crystal, space group, system, theory, average outward displacement of the defect's nearest neighbors [Å], maximum host-atom displacement Δr_max [Å]
Cd2Hg2SSe3, Pm, "neutral Cd vacancy (next to 1 S and 3 Se), 32-atom cell", r²SCAN, -0.189, 0.276